Computed values

Q: What does HSEsol give for W2MoSi in Ama2?
A: The average volume per atom is 14.4 Å³ per atom.

Q: What does PET-OMAD-S (machine-learned potential) give for Mg2Y2LuIn in P-3m1 (+0.75% biaxial strain in the (0001) plane)?
A: The average volume per atom is 25.8 Å³ per atom.

Q: What does r²SCAN give for Nb2Pb in I4/mmm?
A: The average volume per atom is 19.9 Å³ per atom.

Task: estimate the r²SCAN result for the Ta-Al-Ru compound TaAlRu₃ in No. 63.
Answer: average volume per atom 14.4 Å³ per atom

Task: estimate the optB88-vdW result for Ba2TeSe2S in P1.
Answer: average volume per atom 35.1 Å³ per atom

Task: estimate the MACE-MPA-0 (machine-learned potential) result for BaSrPdO₂Se in No. 139.
Answer: average volume per atom 20.3 Å³ per atom

Task: estimate the HSE result for SiSn in No. 187 (under biaxial strain of +0.8% in the (0001) plane).
Answer: average volume per atom 27.4 Å³ per atom

Q: What does r²SCAN give for the titanium iridium phosphide TiIrP in No. 216?
A: The average volume per atom is 16.0 Å³ per atom.

Q: What does r²SCAN give for the cadmium rhodium fluoride CdRhF₆ in No. 148?
A: The average volume per atom is 13.7 Å³ per atom.

Task: estimate the HSE result for Sr2OsO6 in P-3.
Answer: average volume per atom 12.8 Å³ per atom

Q: What does DFT-LDA give for half-Heusler LiInGe in F-43m?
A: The average volume per atom is 19.9 Å³ per atom.

Task: estimate the r²SCAN result for VNi2Ag in P4/mmm.
Answer: average volume per atom 12.8 Å³ per atom